DFT results

Sc2SrSiO6 (P4/nmm, tetragonal) by DFT (r2SCAN) => cell volume per atom 10.8 Å3/atom
TiCrPt2O6 (P-1, triclinic) by r2SCAN+U => cell volume per atom 10.8 Å3/atom